Calculated properties

When ZrIr2Pt [P4/mmm, No. 123] is calculated with r2SCAN, the calculated density is 17.78 g/cc, the average distance from each atom to its closest neighbor is 2.799 Å, the a-axis lattice constant is 3.998 Å, the cell length c is 3.919 Å and the avg. NN distance at the Pt site (12 neighbors) is 2.809 Å.
We ran r2SCAN+D3(BJ) on CdNSe3 [R-3, No. 148] and found that its min. optical phonon freq. at Γ (imag. as negative) is 52.85 1/cm.
We ran HSE06+D3 on CdI2-type VI2 (-1.5% [1-100] uniaxial strain) and found that its volume per atom is 33.1 Å^3/atom.
We ran PBEsol on MgSbS2Br [C2/m, No. 12] and found that its ΔH_f is -0.96 eV per atom.
We ran MS0 on Ir2CoAl3 [P4/mmm, No. 123] and found that its N(E) within ~0.2 eV of E_F is 0.191 states/eV per atom, its spin polarization P close to the Fermi level is 35.17 % and its maximum local spin moment is 0.768 μ_B.
When Pt4Zn [I4/m, No. 87] is calculated with HSE06, the min. optical phonon freq. at Γ (imag. as negative) is 95.39 1/cm.
When Mg2CdZnSe4 [P-4m2, No. 115] is calculated with WC, the calculated E_gap is 1.47 eV.
We ran r2SCAN on BaCaSn3O8 [Cm, No. 8] and found that its CBM effective mass is 0.37 mₑ.